DFT results

| Formula | Symmetry | System | Theory | Remark | Result |
|---|---|---|---|---|---|
| Fe3Mn | Fm-3m | - | GGA-PBEsol | - | average DOS within approximately ±0.4 eV of the Fermi level 1.195 states/eV per atom; spin polarization near the Fermi level 47.59 %; largest atomic spin magnetic moment 2.140 μ_B |
| Al3NiCoRu | P-3m1 | P-3m1 order with 100% unlike pairs | TPSS | - | average DOS within approximately ±0.4 eV of the Fermi level 0.423 states/eV per atom |
| RuTiSr2O6 | P4/mmm | P4/mmm order with 33% unlike pairs | mBEEF | - | average DOS within approximately ±0.4 eV of the Fermi level 0.343 states/eV per atom |
| AuAg7Ca2P4 | Pm | +2.4% biaxial strain in the (001) plane | DFT-LDA | - | average DOS within approximately ±0.4 eV of the Fermi level 0.188 states/eV per atom |
| Sr12Ag2InGa | Cmmm | - | r²SCAN | - | average DOS within approximately ±0.4 eV of the Fermi level 0.891 states/eV per atom |
| In2Ru | P4/mmm | - | SCAN+rVV10 | - | average DOS within approximately ±0.4 eV of the Fermi level 0.446 states/eV per atom |
| C10H12Cl2AgN4O2 | P-1 | at 1.5 GPa | r²SCAN+D3(BJ)-ATM | doubtful: the average over energy may be far from the value at the Fermi level itself, and can even change the other way | average DOS within approximately ±0.4 eV of the Fermi level 0.088 states/eV per atom |
| FeLaO3 | R-3c | spins 90° spiral | DFT-LDA | - | average DOS within approximately ±0.4 eV of the Fermi level 0.655 states/eV per atom; energy difference E − E(ferromagnetic start) 110.9 meV per Fe atom |
| GaMg6Ba2Si2 | Cm | - | r²SCAN | - | average DOS within approximately ±0.4 eV of the Fermi level 0.408 states/eV per atom |
| FeSnPb | Ima2 | spins alternating (110) planes | GGA-PBEsol | - | average DOS within approximately ±0.4 eV of the Fermi level 0.938 states/eV per atom; largest atomic spin magnetic moment 2.087 μ_B; E − EFM (reference started ferromagnetic) 92.08 meV per Fe atom |
| Ti4ZrSe10 | P-3m1 | at 2 GPa | HSE06+D3(BJ) | - | average DOS within approximately ±0.4 eV of the Fermi level 0.181 states/eV per atom |
| Ag2CoSc3 | Cmmm | +1.2% biaxial strain in the (001) plane | HISS | - | average DOS within approximately ±0.4 eV of the Fermi level 0.510 states/eV per atom; strain energy 1.721 meV/atom; average in-plane stress (σxx + σyy)/2 (tensile > 0) 1.337 GPa |